AgCuCdSiSe4 (I-4); r2SCAN; volume per atom: 24 Å^3/atom
Na<sub>2</sub>CdTe<sub>2</sub> (#72); r²SCAN+rVV10; volume per atom: 31 Å^3/atom
BaSrZrO<sub>4</sub> (#62); HSE06; volume per atom: 16 Å^3/atom
Tl<sub>4</sub>Sr<sub>8</sub>AuNb<sub>11</sub>O<sub>40</sub> (#83); r2SCAN; volume per atom: 15 Å^3/atom